Simulation summary

r²SCAN+rVV10 predicts that the Au_Co defect in beta-CoGa (1 of 16 replaced) has a substitution energy of 0.58 eV.
r²SCAN gives the Cd_In defect in Ca2PdIn (No. 123) (1 of 8 replaced) a substitution energy of 0.29 eV.